## K3Gd(PO4)2 (P2_1/m)
DFT (r2SCAN) results
N_v at 300 K: 1.3e+21 per cm³
energy separation to the next valence band of the same spin: 0.00 eV
energy separation between the spin-up and spin-down valence-band maxima: 0.02 eV

## Ni6Sn2P (P-62m)
DFT (r2SCAN) results
density of states at the Fermi energy: 0.24 per eV per atom

## MgPdIn (Pnma)
DFT (r2SCAN) results
unscreened Drude plasma energy: 5.83 eV
lowest of the three principal unscreened plasma energies: 5.33 eV
lowest-energy plasmon: 12.61 eV
−ε′/ε″ (633 nm): 0.66
solar absorptance of an opaque sample: 31 %
luminous transmittance of a 10 nm thick film: 28 %

## K3AgSn3Se8 (P4/nbm)
r2SCAN+rVV10 results
shear modulus G: 12.6 GPa
Young modulus: 31.8 GPa
Poisson's ratio σ: 0.26
theoretical density: 4.60 g/cm^3
bulk modulus: 21.7 GPa
universal elastic anisotropy index: 0.43
measured: density 4.592 g/cm³ (tetragonal, single crystal, calculated from X-ray cell)

## La2TaO4Cl3 (Pmmn)
DFT (r2SCAN) results
occupation n_5d per La atom: 1.1
occupied La 5d band center relative to the valence band maximum: -2.39 eV
occupation n_4f per La atom: 0.2
occupied La 4f band center relative to the valence band maximum: -1.53 eV
occupation n_5d per Ta atom: 2.3
occupied Ta 5d band center relative to the valence band maximum: -3.34 eV

## UCo4B (P6/mmm)
DFT (r2SCAN) results
Im ε_inter at ħω = 0.5 eV: 67
Im ε_inter at ħω = 0.75 eV: 51
Im ε_inter at ħω = 1 eV: 41
Im ε_inter at ħω = 1.25 eV: 46
Im ε_inter at ħω = 1.5 eV: 35
Im ε_inter at ħω = 2 eV: 31

## FrK(ClO4)2 (R-3m)
DFT (r2SCAN) results
V/N: 17.7 Å³ per atom

## barium iridate (P6_3mc)
DFT (r2SCAN) results
ρλ along the worst axis: 99.1 ×10⁻¹⁶ Ω m²

## SnNb2F11 (Ibam)
DFT (r2SCAN) results
μ_Nb: 0.24 μ_B

## potassium tetraiodozincate (P2_1)
r2SCAN+rVV10 results
ΔE_f: -1.27 eV/atom

## NiTi3Sn2(PO4)6 (R3)
r2SCAN+U shifted to the HSE06 gap results
ordinary refractive index at 589 nm: 1.93
refractive index for 589 nm light polarised parallel to the c-axis: 1.96

## LiSbSiO5 (C2/c)
hybrid DFT (HSE06) results
calculated E_g (direct): 5.03 eV
calculated electronic band gap E_g with SOC included: 4.83 eV
calculated lowest direct bandgap including spin-orbit interaction: 5.03 eV

## HgI2Cl (P1)
r2SCAN+rVV10 results
occupation n_5d per Hg atom: 9.9
occupied Hg 5d band center relative to the valence band maximum: -6.23 eV
occupation n_5p per I atom: 5.2
occupied I 5p band center relative to the valence band maximum: -1.67 eV
occupation n_3p per Cl atom: 5.5
occupied Cl 3p band center relative to the valence band maximum: -2.25 eV

## La3IrSn (Pnma)
DFT (r2SCAN) results
occupation n_5s per Sn atom: 1.4
occupied Sn 5s band center relative to the Fermi level: -6.88 eV
occupation n_5p per Sn atom: 3.0
occupied Sn 5p band center relative to the Fermi level: -1.43 eV

## Mg2ZnAl3 (R-3m)
DFT (r2SCAN) results
Im ε_inter at ħω = 3 eV: 8.2
Im ε_inter at ħω = 5 eV: 1.8

## Mg2InGa (P4/mmm)
DFT (r2SCAN) results
density of states at the Fermi energy: 0.36 per eV per atom

## Mg2ScO2(PO4) (C2/c)
hybrid DFT (HSE06) results
calculated E_g: 6.50 eV

## K2PbTe3O12 (R-3m)
r2SCAN shifted to the HSE06 gap results
ordinary refractive index at 589 nm: 1.93
refractive index for 589 nm light polarised parallel to the c-axis: 1.92

## Mn4ZnGa3 (Pmmm)
DFT (r2SCAN) results
ρλ along the worst axis: 16.3 ×10⁻¹⁶ Ω m²

## SnGeO3 (R-3)
DFT (r2SCAN) results
electric field gradient V_zz at Sn: -24.7 ×10²¹ V/m²
EFG asymmetry (Sn): 0.29
electric field gradient V_zz at Ge: -3.36 ×10²¹ V/m²
EFG asymmetry (Ge): 0.66
magnitude of C_Q(Ge): 15.9 MHz
maximum germanium nuclear quadrupole resonance (NQR) frequency: 2.56 MHz

## LaNiCu (Pmma)
DFT (r2SCAN) results
450 nm reflectance: 53 %
550 nm reflectance: 55 %
633 nm reflectance: 60 %
650 nm reflectance: 60 %

## Y2ZrAg (P4/mmm)
DFT (r2SCAN) results
electric field gradient V_zz at Ag: -4.18 ×10²¹ V/m²
EFG asymmetry (Ag): 0.00

## BaSn4(PO4)6 (R-3)
r2SCAN with spin–orbit coupling results
valence-band spin splitting Δ_v: 0.00 meV
VB spin-splitting coefficient α: 0.00 eV Å
SOC-induced conduction-band spin splitting: 0.00 meV
conduction-band spin-splitting coefficient α: 0.00 eV Å

## CaMg6Cu6 (Immm)
DFT (r2SCAN) results
Im ε_inter at ħω = 3 eV: 6.6
Im ε_inter at ħω = 5 eV: 3.2